Computed values

r2SCAN gives Ga2MnTi5 in I4/mmm a modulus of the gallium nuclear quadrupole coupling e²Qq/h of 12.0 MHz and a maximum gallium nuclear quadrupole resonance (NQR) frequency of 5.98 MHz. r2SCAN+rVV10 predicts that Ba2ThMg2Bi4 in C2/m has a modulus of the thorium nuclear quadrupole coupling e²Qq/h of 709 MHz, a maximum thorium nuclear quadrupole resonance (NQR) frequency of 196 MHz, an electric field gradient V_zz at Mg of 0.48 ×10²¹ V/m², a quadrupole asymmetry parameter for magnesium of 0.37, a modulus of the magnesium nuclear quadrupole coupling e²Qq/h of 2.29 MHz and a maximum magnesium nuclear quadrupole resonance (NQR) frequency of 0.669 MHz. r2SCAN predicts that Li2Sc2Se6U in C2/m has a modulus of the scandium nuclear quadrupole coupling e²Qq/h of 3.48 MHz and a maximum scandium nuclear quadrupole resonance (NQR) frequency of 0.746 MHz. r2SCAN predicts that BaCuS3Sc in Cmcm has a modulus of the copper nuclear quadrupole coupling e²Qq/h of 4.38 MHz, a maximum copper nuclear quadrupole resonance (NQR) frequency of 2.24 MHz, an electric field gradient V_zz at Sc of 0.92 ×10²¹ V/m², a quadrupole asymmetry parameter for scandium of 0.28, a modulus of the scandium nuclear quadrupole coupling e²Qq/h of 4.90 MHz and a maximum scandium nuclear quadrupole resonance (NQR) frequency of 1.04 MHz. r2SCAN predicts that B2Co3Sr in P6/mmm has a modulus of the cobalt nuclear quadrupole coupling e²Qq/h of 28.2 MHz, a maximum cobalt nuclear quadrupole resonance (NQR) frequency of 6.03 MHz, an electric field gradient V_zz at B of 0.26 ×10²¹ V/m², a quadrupole asymmetry parameter for boron of 0.00, a modulus of the boron nuclear quadrupole coupling e²Qq/h of 0.256 MHz and a maximum boron nuclear quadrupole resonance (NQR) frequency of 0.128 MHz. r2SCAN gives lithium lutetium fluoride in I41/a a modulus of the lutetium nuclear quadrupole coupling e²Qq/h of 458 MHz, a maximum lutetium nuclear quadrupole resonance (NQR) frequency of 98.1 MHz, an electric field gradient V_zz at F of -3.67 ×10²¹ V/m² and a quadrupole asymmetry parameter for fluorine of 0.57. r2SCAN gives Al2Au8Zn in C2/m a modulus of the aluminum nuclear quadrupole coupling e²Qq/h of 5.35 MHz and a maximum aluminum nuclear quadrupole resonance (NQR) frequency of 1.60 MHz. r2SCAN+U gives CrO8VY2 in F222 a modulus of the vanadium nuclear quadrupole coupling e²Qq/h of 5.40 MHz and a maximum vanadium nuclear quadrupole resonance (NQR) frequency of 1.15 MHz. r2SCAN+rVV10 gives C10H13ClN4O in Cc a modulus of the chlorine nuclear quadrupole coupling e²Qq/h of 66.5 MHz and a maximum chlorine nuclear quadrupole resonance (NQR) frequency of 33.5 MHz. r2SCAN predicts that InMg3Ni in C2/m has a modulus of the indium nuclear quadrupole coupling e²Qq/h of 372 MHz and a maximum indium nuclear quadrupole resonance (NQR) frequency of 61.4 MHz. r2SCAN gives Al2InSr8 in Immm a modulus of the aluminum nuclear quadrupole coupling e²Qq/h of 3.90 MHz and a maximum aluminum nuclear quadrupole resonance (NQR) frequency of 1.06 MHz. r2SCAN gives ordered Na0.5Li1.5ThSe3 in C2/m a modulus of the thorium nuclear quadrupole coupling e²Qq/h of 724 MHz and a maximum thorium nuclear quadrupole resonance (NQR) frequency of 210 MHz. r2SCAN predicts that Ga3Ge2MnZr3 in P-62m has a modulus of the manganese nuclear quadrupole coupling e²Qq/h of 13.5 MHz, a maximum manganese nuclear quadrupole resonance (NQR) frequency of 4.01 MHz, an electric field gradient V_zz at Ga of -9.41 ×10²¹ V/m², a quadrupole asymmetry parameter for gallium of 0.03, a modulus of the gallium nuclear quadrupole coupling e²Qq/h of 38.9 MHz and a maximum gallium nuclear quadrupole resonance (NQR) frequency of 19.5 MHz. r2SCAN gives KRaGdWO6 in F-43m a modulus of the oxygen nuclear quadrupole coupling e²Qq/h of 0.725 MHz and a maximum oxygen nuclear quadrupole resonance (NQR) frequency of 0.210 MHz. r2SCAN predicts that Y2CoGa in Amm2 has a modulus of the gallium nuclear quadrupole coupling e²Qq/h of 35.1 MHz and a maximum gallium nuclear quadrupole resonance (NQR) frequency of 18.0 MHz. r2SCAN+rVV10 gives FeLiN2Na2 in Ibam a modulus of the lithium nuclear quadrupole coupling e²Qq/h of 0.075 MHz, a maximum lithium nuclear quadrupole resonance (NQR) frequency of 0.039 MHz, an electric field gradient V_zz at Fe of -2.92 ×10²¹ V/m², a quadrupole asymmetry parameter for iron of 0.03, an electric field gradient V_zz at N of -2.66 ×10²¹ V/m² and a quadrupole asymmetry parameter for nitrogen of 0.44. r2SCAN+rVV10 predicts that H3MgN2Rb in Pnma has a modulus of the magnesium nuclear quadrupole coupling e²Qq/h of 6.58 MHz and a maximum magnesium nuclear quadrupole resonance (NQR) frequency of 1.90 MHz. r2SCAN gives HfRhZr2 in P4/mmm a modulus of the zirconium nuclear quadrupole coupling e²Qq/h of 4.78 MHz, a maximum zirconium nuclear quadrupole resonance (NQR) frequency of 1.43 MHz, an electric field gradient V_zz at Rh of -3.11 ×10²¹ V/m² and a quadrupole asymmetry parameter for rhodium of 0.00. r2SCAN gives Au2CaGa4Pd in R-3m a modulus of the palladium nuclear quadrupole coupling e²Qq/h of 26.7 MHz and a maximum palladium nuclear quadrupole resonance (NQR) frequency of 8.02 MHz. r2SCAN predicts that PtSbZr in Pnma has a modulus of the antimony nuclear quadrupole coupling e²Qq/h of 152 MHz and a maximum antimony nuclear quadrupole resonance (NQR) frequency of 44.9 MHz. r2SCAN+U gives CuF4Zn in Cmmm a modulus of the zinc nuclear quadrupole coupling e²Qq/h of 14.1 MHz and a maximum zinc nuclear quadrupole resonance (NQR) frequency of 3.91 MHz. r2SCAN predicts that EuP2Ru2 in I4/mmm has a modulus of the ruthenium nuclear quadrupole coupling e²Qq/h of 50.7 MHz, a maximum ruthenium nuclear quadrupole resonance (NQR) frequency of 15.2 MHz, an electric field gradient V_zz at P of 1.21 ×10²¹ V/m² and a quadrupole asymmetry parameter for phosphorus of 0.00. r2SCAN+rVV10 predicts that Cs2Ni2RhS4 in Fmmm has a modulus of the nickel nuclear quadrupole coupling e²Qq/h of 46.6 MHz, a maximum nickel nuclear quadrupole resonance (NQR) frequency of 24.6 MHz, an electric field gradient V_zz at Rh of -13.7 ×10²¹ V/m², a quadrupole asymmetry parameter for rhodium of 0.28, an electric field gradient V_zz at S of 3.70 ×10²¹ V/m² and a quadrupole asymmetry parameter for sulfur of 0.84. r2SCAN gives AuIn2Sr in Cmcm a modulus of the indium nuclear quadrupole coupling e²Qq/h of 124 MHz and a maximum indium nuclear quadrupole resonance (NQR) frequency of 20.0 MHz.